aqueous-phase [La(HO2)3(H2O)3], roughly tricapped trigonal prismatic, singlet, ligand bound by 3 O and 3 OH, protonated at coordinated O ×3; ligand, in any protonation state: peroxide by ωB97M-V/SMD//B3LYP-D4 with no outer waters → intrinsic atomic orbital charge on La 1.59 e, mean intrinsic atomic orbital charge per HO2 ligand -0.65 e, mean intrinsic atomic orbital charge per water ligand 0.12 e, intrinsic atomic orbital charge on the most positive H 0.424 e
[LaF5]²⁻(aq), trigonal bipyramid, spin singlet by ωB97M-V/SMD//B3LYP-D4 with no outer waters → intrinsic atomic orbital charge on La 1.71 e, mean intrinsic atomic orbital charge per F ligand -0.74 e